{"formula": "tetragonal Zn₃CuPt₄La₂", "sg": "P4̄m2, tetragonal", "xc": "r2SCAN meta-GGA", "elastic tensor component C11 [GPa]": 154, "elastic tensor component C12 [GPa]": 94.1, "elastic tensor component C13 [GPa]": 114, "elastic tensor component C33 [GPa]": 165, "elastic tensor component C44 [GPa]": 29.6, "elastic tensor component C66 [GPa]": 30.8}
{"formula": "tetragonal Rb₃Cs₂Br₃F₂", "sg": "I4/mmm, tetragonal", "xc": "r²SCAN+rVV10", "number of electrons in occupied 5p states per Cs atom": 5.9, "cesium 5p band centre (filled states only, valence band top at zero) [eV]": -5.91, "number of electrons in occupied 4p states per Rb atom": 6.0, "rubidium 4p band centre (filled states only, valence band top at zero) [eV]": -8.85, "number of electrons in occupied 4p states per Br atom": 5.8, "bromine 4p band centre (filled states only, valence band top at zero) [eV]": -0.30}
{"formula": "rhombohedral FeZnBi₂O₆", "sg": "R3, rhombohedral", "xc": "r²SCAN+U", "m*_DOS (electrons) [m0]": 4.8, "effective density of states in the conduction band at 300 K [cm⁻³]": 2.7e+20, "energy difference from the first conduction band to the next with the same spin [eV]": 2.11, "effective mass of a hole (m*h) [m0]": 3.2, "hole density-of-states effective mass [m0]": 4.6, "Nv at 300 K [cm⁻³]": 2.5e+20}
{"formula": "C14 zirconium dialuminide", "xc": "r2SCAN meta-GGA", "Fermi-level DOS projected onto Zr 4d orbitals (per eV per Zr atom)": 0.74, "Fermi-level DOS projected onto Al 3p orbitals (per eV per Al atom)": 0.048}